| compound | space group | case | functional | C_Q(⁶⁹Ga) [MHz] | ∫(ρ↑ − ρ↓) dV over the atom's Voronoi cell [electrons] |
|---|---|---|---|---|---|
| wurtzite GaN | P63mc | Fe on Ga's site next to interstitial H, charge +1, spin 5/2, about C3v symmetry, nucleus: Ga with 4 N at 1.94 to 1.95 Å, 3.32 Å from the atom with the most spin, mean of 6 alike | PBEsol on HSE06 geometries | 4.41 | 0.016 |